{"formula": "Fe7ZrHf", "sg": "C2/m", "case": "2 + 2 superlattice", "xc": "PET-OMat-S (machine-learned potential)", "mean atomic volume [Å³ per atom]": 13.4}